Computed values

crystal  case  theory  remark  result
amorphous InGaZnO4 (cooled at 3 K/ps)  Zn atom (bonded to 4 O; 3.04 Å from the defect) at interstitial H (charge -1; as H on metal; nearest metals In at 1.9 Å, In at 2.0 Å, Ga at 2.7 Å, Ga at 2.8 Å and Zn at 3.0 Å)  DFT (r2SCAN)  such values missed their lab check; a learned potential made the glass; usually not the lowest form at this charge  ⁶⁷Zn quadrupolar coupling constant C_Q -19.0 MHz; η_Q 0.84
amorphous indium-zinc oxide (1:3 In:Zn)  Zn atom (bonded to 4 O; 2.36 Å from the defect) at interstitial H (charge +1; as a hydroxyl; nearest metals Zn at 2.3 Å, Zn at 2.4 Å, Zn at 2.4 Å, Zn at 2.6 Å and Zn at 2.6 Å)  DFT (r2SCAN)  such values missed their lab check; a learned potential made the glass  ⁶⁷Zn quadrupolar coupling constant C_Q 12.1 MHz; η_Q 0.85
amorphous indium gallium zinc oxide with an atomic ratio of In:Ga:Zn = 1:1:2  Zn atom (bonded to 4 O at 1.93 to 2.11 Å) (the higher in coupling of 2 such), quenched sample no. 4, free of defects  DFT (r2SCAN)  such values missed their lab check; a learned potential made the glass; the sign means little, as η is near 1  ⁶⁷Zn quadrupolar coupling constant C_Q 18.3 MHz; η_Q 0.93
amorphous gallium-zinc oxide (1:1 Ga:Zn)  Zn atom (bonded to 4 O; 3.37 Å from the defect) at interstitial H (charge +1; as a hydroxyl; nearest metals Ga at 2.2 Å, Zn at 2.4 Å, Zn at 2.5 Å, Zn at 2.6 Å and Ga at 2.7 Å)  LAK on r²SCAN geometries  such values missed their lab check; a learned potential made the glass  ⁶⁷Zn quadrupolar coupling constant C_Q 30.6 MHz